tetragonal AgRh$_{5}$La$_{8}$ (space group I-4), Cu substituting for Rh (Cu$_\text{Rh}$) (site 2 of 2), substituted fraction x = 1/10 by r2SCAN meta-GGA (remark: doubtful) → substitution energy 1.66 eV
Cr4VTe8 (space group P-3m1), Sn substituting for Cr (8-fold site), 1 in 8 by N12 (remark: doubtful: it includes the strain energy of another functional's geometry) → substitution energy 0.19 eV
δ′-NbN, Ga substituting for Nb (Ga$_\text{Nb}$), substituted fraction x = 1/24 by PET-OMat-S (machine-learned potential) → substitution energy 3.05 eV
orthorhombic MgB$_{7}$ (space group Imma), Sn substituting for B (Sn$_\text{B}$) (site 5 of 5), substituted fraction x = 1/56 by BEEF-vdW (remark: doubtful: it includes the strain energy of another functional's geometry) → substitution energy 6.68 eV
orthorhombic Ag$_{2}$Na$_{4}$PSb (space group Amm2), S substituting for Sb (S$_\text{Sb}$), substituted fraction x = 1/4 by r2SCAN meta-GGA → substitution energy -0.33 eV
Sn2AsTe (space group P-3m1), Cl substituting for Te (site 2 of 2), 1 in 9 by HSE06 hybrid DFT → substitution energy -0.80 eV
orthorhombic AlCuSSe (space group I2$_{1}$2$_{1}$2$_{1}$), Sn substituting for Al (Sn$_\text{Al}$), substituted fraction x = 1/8 by r2SCAN meta-GGA → substitution energy 2.78 eV
cubic BaFeO3 (space group Pm-3m), Co substituting for Fe, 1 in 7 by r2SCAN meta-GGA (remark: doubtful: the cells may differ in a second way, such as a distortion that only some of them made, so their differences needn't come from the stated change) → substitution energy 1.53 eV
trirutile-type Ta$_{2}$NiO$_{6}$, Ge substituting for Ni (Ge$_\text{Ni}$), substituted fraction x = 1/4 by DFT (PBEsol) (remark: doubtful) → substitution energy -0.34 eV
tetragonal Ga$_{6}$ScLa (space group P4/mmm), Hg substituting for Ga (Hg$_\text{Ga}$) (next to 8 Ga and 4 La), substituted fraction x = 1/24 by DFT (PBEsol) → substitution energy 0.29 eV
tetragonal VBa$_{2}$S$_{4}$ (space group I4/mmm), Nb substituting for vanadium (Nb$_\text{V}$), substituted fraction x = 1/5 by DFT (PBEsol) → substitution energy -1.03 eV
orthorhombic In$_{4}$AgPd$_{3}$Ba$_{2}$ (space group C222), Tl substituting for In (Tl$_\text{In}$) (site 2 of 3), substituted fraction x = 1/12 by r2SCAN meta-GGA → substitution energy 0.45 eV